Simulation summary

Q: What does DFT-r2SCAN give for Br on N's site in wurtzite GaN (P63mc)?
A: The distance from the Br atom to its nearest neighbour, Ga (charge +2) is 2.39 Å and the displacement of the Br atom from the lattice site (charge +2) is 0.09 Å.